compound  space group  theory  result
Na2HgGeTeSSe2  P1  HSE06 hybrid DFT  calculated direct gap E_g,dir 1.433 eV; hole eff. mass (directional harmonic avg.) 0.816 m_0
ZnAl₂Se₄ (zinc aluminum selenide)  No. 111  r2SCAN meta-GGA  ΔE_f -1.0 eV per atom